Calculated properties

Interstitial Fe in amorphous Ta2O5 was studied in HSE06 (remark: this method failed its lab check; a learned potential made the glass), where its standard deviation of the thermodynamic transition level ε(+3/+2) with respect to the VBM, over sites equals 0.12 eV, its standard deviation of the thermodynamic transition level ε(+2/+1) with respect to the VBM, over sites equals 0.14 eV and its standard deviation of the thermodynamic transition level ε(+1/0) with respect to the VBM, over sites equals 0.21 eV. Interstitial Zn in amorphous TiO2 was studied in HSE06 (remark: this method failed its lab check; a learned potential made the glass; the carrier often lies away from the defect), where its standard deviation of the thermodynamic transition level ε(+2/+1) with respect to the VBM, over sites equals 0.13 eV and its standard deviation of the thermodynamic transition level ε(+1/0) with respect to the VBM, over sites equals 0.05 eV. Within HSE06, a Zr substitutional on W (Zr_W) in O-W glass (25 at.% W, balance O) (remark: this method failed its lab check; a learned potential made the glass) is found to have a standard deviation of the thermodynamic transition level ε(0/-1) with respect to the VBM, over sites of 0.34 eV, a standard deviation of the thermodynamic transition level ε(-1/-2) with respect to the VBM, over sites of 0.45 eV and a standard deviation of the thermodynamic transition level ε(0/-2) with respect to the VBM, over sites of 0.26 eV. A Br substitutional on O (Br_O) in O-Zr glass (33.3 at.% Zr, balance O) was studied in HSE06 (remark: this method failed its lab check; a learned potential made the glass; the carrier often lies away from the defect), where its standard deviation of the thermodynamic transition level ε(+1/-1) with respect to the VBM, over sites equals 0.37 eV.